Computed values

We ran HSE06 (partly with r2SCAN force constants) + T-matrix and Boltzmann transport on zirconium replacing aluminum (Zr_Al) in zinc blende aluminium arsenide (N_defect = 1e20 cm^-3, charge state +1, free-carrier scattering omitted) (remark: the same calculation in r2SCAN missed its lab check on dopants that give free carriers; the defect's scattering is probably a little low) and found that its lattice thermal conductivity at 300 K (with only the defect's force-constant change) is 39.0 W/(m K).
We ran harmonic transition-state theory on RPBE//rev-vdW-DF2 on the reaction Al(N(CH3)2)(CH3)2* → Al(N(CH3)2)(CH3)* + CH3* on Al-terminated γ-TiAl(110) (remark: no saddle was found on the path) and found that its log10 of the backward rate constant in s⁻¹ (300 °C, per site at unit coverages) is 8.8 and its log10 of the reaction probability per collision from the gas (300 °C) is -1.9.
We ran ωB97M-V//ωB97X-D3(BJ) on the gas-phase abstraction Ru(PhEt)(chd) + H → Ru(cyclo[CH2CHCHCHCHCH])(PhEt) + H2 (PhEt: ethylbenzene, chd: 1,3-cyclohexadiene) and found that its Eckart tunneling factor at the highest transition state (100 °C) is 2.2, its Eckart tunneling factor at the highest transition state (200 °C) is 1.7, its Eckart tunneling factor at the highest transition state (300 °C) is 1.4 and its Eckart tunneling factor at the highest transition state (400 °C) is 1.3.
When bis(cyclopentadienyl)cobalt adsorbed on a full inhibitor layer of aniline (bound by aniline → C6H6N* + ½ H2; 2.0 per nm²), less one molecule per cell, on Co(0001) (clean surface) (1.47 nm² periodic slab model) is calculated with r2SCAN+rVV10 (remark: not checked against measurements), the molecular adsorption energy (negative if bound) is -1.02 eV.
We ran transition-state theory on r2SCAN+rVV10 on the reaction O-H* + MoO2(acac)2 → O-MoO(OH)(acac)2* (MoO2(acac)2 = bis(acetylacetonato)dioxomolybdenum) on OH- and NH-terminated β-Si3N4(0001) (6.0 OH/nm², 6.0 NH/nm²) (1.50 nm² surface unit cell, gas-phase pressure of 10 Pa) (remark: this method missed its lab check on sticking probabilities; a higher saddle may lie on the way; an unconfirmed saddle; from a constrained structure, not a true saddle; the slab has a lower form; with estimated vibrations) and found that its log10 of the prefactor of the reaction from the adsorbed state in s⁻¹ (250 °C) is 12.2 and its log10 of the rate constant of the reaction from the adsorbed state in s⁻¹ (250 °C) is 1.3.
When a vacancy of C next to a vacancy of Si in 3C-SiC (F-43m) (3C polytype, charge -1, spin 1/2, about Cs symmetry, nucleus: Si with 4 C at 1.88 to 1.89 Å, 4.63 Å from the atom with the most spin, mean of 2 alike) is calculated with HSE06, the net spin on the atom (in its Voronoi cell) is 0.006 electrons, the net s spin on the atom (in its PAW sphere) is 0.001 electrons, the net p spin on the atom (in its PAW sphere) is 0.003 electrons and the net d spin on the atom (in its PAW sphere) is 0.001 electrons.
When carbon replacing nitrogen (C_N) in ordered Sc0.125Al0.875N (Cm) (ordered alloy, 4b site with 3 Al and 1 Sc nearest neighbors at an average distance of 1.91 Å) is calculated with G0W0@r2SCAN + r2SCAN relaxation energies (remark: a charge may not be stable; an unsure finite-size correction; the carriers may be the host's own; the host's gap may be too narrow; not converged with the cell's size; not checked against measurements), the transition level above valence band (+5/+4) is 0.41 eV.
We ran HSE06-D3(BJ)//r2SCAN+rVV10 on the reaction [CH2O3S]H* + RuO4 → [CH2O3S]ORuO2(OH)* at a full inhibitor layer of methanesulfonic acid (bound by MeSO3H + OH* → CH3SO3* + H2O; 3.4 per nm²), less one molecule per cell, on amorphous SiO2 film surface with an areal OH density of 4.1/nm² (1.45 nm² periodic slab model) (remark: not checked against measurements; an unconfirmed saddle; one patch of a glass that a learned potential made; the slab has a lower form) and found that its transition-state energy (relative to the separated reactants) is 0.83 eV and its activation barrier (from the adsorbed state) is 1.47 eV.
When an As dangling bond (backed by one As, one Ga and one In) with added F near the interface of Al2O3 on As-terminated In0.5Ga0.5As(001) (in the In0.5Ga0.5As layer, 1.3 Å from its lower arsenic-terminated (001) boundary with Al2O3 (interface 2)) is calculated with HSE06 (remark: one site in one model; the site was built around H, so may be tight; a lower structure may be missing; the passivant doesn't stay bonded at the defect; the defect moves or rebonds away from this site; not checked against measurements), the binding energy (positive if bound) relative to interstitial F 8.6 Å into the In0.5Ga0.5As (Fermi level at the VBM of In0.5Ga0.5As) is 1.26 eV, the binding energy (positive if bound) relative to interstitial F 8.6 Å into the In0.5Ga0.5As (Fermi level at mid-gap of In0.5Ga0.5As) is 1.13 eV and the binding energy (positive if bound) relative to interstitial F 8.6 Å into the In0.5Ga0.5As (Fermi level at the CBM of In0.5Ga0.5As) is 1.12 eV.
When the gas-phase reaction Al(CH3)2Cl → Al(CH2)Cl + CH4 is calculated with ωB97M(2)//PBE0-D3(BJ) (remark: not checked against measurements), the reaction enthalpy at 298 K is 292.8 kJ/mol.
We ran PBEsol on r2SCAN+rVV10 geometries on a Pca2_1 HfO2 (001) slab in vacuum (6 cation layers) (P ∥ c, 1×2 supercell of area 52 Å², 2 OH⁻/H⁺ adsorbate pairs on the +/− polar faces, 1 Ba on Hf sites plus 1 V_O, dopants in the first cation layer at the + face) (remark: not checked against measurements; sensitive to the arrangement of H) and found that its change on doping in the vacuum-level step (polarization's positive face minus polarization's negative face) is 0.19 eV.
When nickel replacing hafnium (Ni_Hf) in baddeleyite-type hafnium(IV) oxide (charge 0, spin 1, about C1 symmetry, nucleus: O with 1 Ni at 1.86 Å and 2 Hf at 2.05 to 2.12 Å, 1.86 Å from the atom with the most spin) is calculated with HSE06 (remark: the ground state is unsure), the isotropic ¹⁷O hyperfine coupling a is -3.72 MHz, the axial ¹⁷O hyperfine coupling b (A∥ = a + 2b) is 3.17 MHz, the quadrupole coupling eQVzz/h of ¹⁷O is -5.99 MHz, the field-gradient asymmetry η is 0.16, the net spin on the atom (in its Voronoi cell) is -0.031 electrons and the net p spin on the atom (in its PAW sphere) is -0.028 electrons.
When the recoil ejection of O from the surface of initially clean Ru(0001) with 4.0 O atoms added per nm² (O recoil perpendicular to and away from the surface, outermost site, 3 O–Ru surface bonds, cell area 0.76 nm², 0 K) is calculated with r2SCAN+rVV10 on r2SCAN geometries (remark: the same calculation in r2SCAN missed its lab check on differences between elements' cohesive energies), the frozen-atom removal energy (to take neutral O far away with every atom frozen) is 6.25 eV.
When t-BaTiO3(001) (space group P4mm) between Ir-terminated IrAl(001) electrodes in short circuit (17 cation-containing layers, TiO2 facing the electrodes, IrAl of CsCl type strained into registry with the film, atomically abrupt, monodomain) is calculated with r2SCAN+rVV10 (remark: not checked against measurements), the lower principal strain of the electrode to fit the film (positive if tensile) is -6.2 % and the higher principal strain of the electrode to fit the film (positive if tensile) is -6.2 %.
We ran r2SCAN on r2SCAN+rVV10 geometries on a free-standing (010)-cut slab of Pbca TiO2 (brookite) containing 6 layers of metal atoms (indices in the a, b, c = 9.2, 5.4, 5.1 Å setting, adsorbate-free) (remark: not checked against measurements) and found that its surface energy (mean of both faces) is 1.06 J/m² and its magnitude of the difference between its faces' vacuum levels is 0.00 eV.
When the gas-phase dissociative ionization e⁻ + Se2 → Se⁺ + Se + 2 e⁻ (parent molecule: diselenium) is calculated with B2GP-PLYP-D3(BJ)//ωB97X-D3(BJ) (remark: not checked against measurements), the thermochemical threshold energy at 0 K is 12.96 eV.
We ran B2GP-PLYP-D3(BJ)//ωB97X-D3(BJ) on the gas-phase dissociative ionization e⁻ + CH2=CHCN → CHCHCN⁺ (rearranged) + H + 2 e⁻ (parent molecule: acrylonitrile) (remark: this method's mean absolute error is over its lab check's limit) and found that its thermochemical threshold energy at 0 K is 13.67 eV.
When the reaction Al(Me-amd)(C2H5)2* → Al(Me-amd)(C2H5)* + C2H5* on Al/Sc-terminated Al3Sc(111) (Me-amd: N,N'-dimethylacetamidinate) is calculated with harmonic transition-state theory on RPBE//rev-vdW-DF2 (remark: the reactant is unbound in this method, so this means little), the log10 of the forward rate constant in s⁻¹ (200 °C) is 6.6, the log10 of the forward rate constant in s⁻¹ (300 °C) is 7.7 and the log10 of the forward rate constant in s⁻¹ (400 °C) is 8.4.
When the reaction ZnI* + H* → Zn* + HI* on Cu(111) is calculated with optB88-vdW//rev-vdW-DF2 (remark: the same calculation in rev-vdW-DF2 missed its lab check; a lower minimum lies just before the saddle; only an estimate, as no saddle converged), the activation barrier from the separately adsorbed reactants is 1.43 eV.
When a free pair of neutral nitrogen and magnesium atoms (lowest-energy electronic solution found, vs. two non-interacting atoms) is calculated with scalar-relativistic PBE0 (remark: not checked against measurements), the interaction energy (0.07 Å apart) is 10906.5 eV, the interaction energy (0.1 Å apart) is 6478.7 eV, the interaction energy (0.125 Å apart) is 4547.1 eV, the interaction energy (0.15 Å apart) is 3353.3 eV, the interaction energy (0.2 Å apart) is 2032.8 eV and the interaction energy (0.25 Å apart) is 1339.9 eV.
When the β-Ga2O3 (100) twin boundary is calculated with HSE06 (remark: not checked against measurements), the grain boundary energy is 0.014 J/m².
We ran r2SCAN on an O atom (bonded to 4 In; 3.58 Å from the defect) at an O vacancy (charge 0; the missing O was bonded to 1 In, 1 Ga and 1 Zn; nearest metals Ga at 1.5 Å, Zn at 1.6 Å, In at 2.1 Å, In at 3.2 Å and In at 3.4 Å) in a-InGaZnO (In:Ga:Zn = 4:2:3) (remark: not checked against measurements; a learned potential made the glass; with the core hole its sign may differ) and found that its initial-state O 1s binding-energy shift (relative to its element's mean in the defect-free film) is 0.33 eV and its initial-state O 1s binding-energy shift (relative to the same atom without the defect) is -0.01 eV.
We ran ωB97M-V/SMD//B3LYP-D4 with 12 explicit outer waters plus a DLPNO-CCSD(T) correction found without them on the reaction [Ga(C2H3O2)(H2O)5]²⁺ ⇌ [Ga(C2H3O2)(OH)(H2O)4]⁺ + H⁺ in aqueous solution (ligand, in any protonation state: acetate) (remark: the same calculation in ωB97M-V/SMD missed its lab check; the method's mean absolute error on like measurements is 1.9 log units; a structure keeps a stray imaginary mode) and found that its pKa at 25 °C is 3.8.
We ran PBEsol + Boltzmann transport with a constant relaxation time on YNi2Al3 (P6/mmm) (r2SCAN structure) (remark: the same calculation in r2SCAN missed its lab check on Hall coefficients for a constant mean free path; the mean Hall coefficient's sign depends on the scattering that is assumed) and found that its ordinary weak-field Hall coefficient at 295 K (negative if electron-like) (field along a) is 3.43 ×10⁻¹⁰ m³/C, its ordinary weak-field Hall coefficient at 295 K (negative if electron-like) (field along c) is 0.598 ×10⁻¹⁰ m³/C and its ordinary weak-field Hall coefficient at 295 K (negative if electron-like) (averaged over directions) is 2.49 ×10⁻¹⁰ m³/C.
We ran transition-state theory on r2SCAN+rVV10 on the reaction [O]* + MoCl5 → Cl* + [O]MoCl4 at a full inhibitor layer of CF3COOH (bound by CF3COOH → C2OF3* + O* + ½ H2; 3.9 per nm²) on bare Mo(110) (1.54 nm² cell, gas at 10 Pa) (remark: not checked against measurements; with estimated vibrations) and found that its Arrhenius activation energy of the reaction from the adsorbed state (400 °C) is 0.74 eV, its log10 of the prefactor of the reaction from the adsorbed state in s⁻¹ (400 °C) is 12.0, its log10 of the rate constant of the reaction from the adsorbed state in s⁻¹ (400 °C) is 6.4, its log10 of the reverse rate constant in s⁻¹ (400 °C) is 12.4 and its log10 of the reaction probability per collision (400 °C) is -6.1.
When a free pair of neutral helium and rhodium atoms (positive sign corresponds to δ+ on Rh, lowest electronic state obtained) is calculated with scalar-relativistic r2SCAN, the dipole moment (0.3 Å apart) is 0.97 D, the dipole moment (0.35 Å apart) is 1.09 D, the dipole moment (0.4 Å apart) is 1.19 D, the dipole moment (0.45 Å apart) is 1.27 D, the dipole moment (0.5 Å apart) is 1.33 D and the dipole moment (0.6 Å apart) is 1.40 D.
We ran PBE0-D3(BJ)/SMD//B3LYP-D4 on the aqueous cleavage of the Si-O bond of Si(OH)2-O in the ring Si(OH)2O(Si(OH)2O) (a cluster model of strained SiO2) by HF with H3O⁺ (3 further explicit waters, etchant at 1 mol/L, its parts already together, associative path) (remark: this method missed its lab check) and found that its Gibbs energy barrier at 25 °C (largest rise from the reactants or any minimum reached first) is 33.0 kJ/mol and its log10 of the Eyring rate per bond in s⁻¹ (25 °C, 1 mol/L of preassociated etchant) is 7.0.
When vanadium replacing gallium in cubic gallium monoarsenide (total spin moment of 2 μB in the 0 charge state and 3 μB in the -1 charge state) is calculated with HSE06 (remark: such values missed their lab check), the emission width at 0 K (hole capture at charge -1) is 0.12 eV.
When the gas-phase dissociative electron attachment e⁻ + WO2(OMe) → WO2⁻ + OCH3 is calculated with PBE0-D3(BJ)//ωB97X-D3(BJ) (remark: not checked against measurements), the thermochemical threshold energy at 0 K is 2.71 eV.
When a free-standing 0.46 nm diameter [100] nanowire of NiAl (Pm-3m) (4 atoms per repeat, as Al2Ni2) is calculated with PBEsol on rescaled r2SCAN geometries (remark: the relaxation wasn't fully converged; its moments gain little, and may vanish with more k-points), the density of states at the Fermi level is 1.16 states/(eV atom).
When the gas-phase dissociative ionization e⁻ + B(vinyl)2 → B(vinyl)⁺ + C2H3 + 2 e⁻ is calculated with B2GP-PLYP-D3(BJ)//ωB97X-D3(BJ) (remark: not checked against measurements; spin-contaminated), the thermochemical threshold energy at 0 K is 12.43 eV.
When a freestanding ZrO2 membrane with (101) faces and 6 cation layers, derived from the tetragonal P42/nmc polymorph (indices referred to a 3.6 × 3.6 × 5.2 Å cell, clean surfaces, 2 Y substituting for Zr and 1 O vacancy per 45 Å² surface cell, dopants in the second cation layer from the surface) is calculated with one-shot HSE06 on r2SCAN+rVV10 orbitals and geometries (remark: not checked against measurements; the k-mesh can miss a band edge), the ionisation energy (face near the dopants) is 6.85 eV, the ionisation energy (far face) is 7.89 eV, the electron affinity (face near the dopants) is 1.49 eV, the electron affinity (far face) is 2.52 eV and the computed band gap (counting any surface states) is 5.37 eV.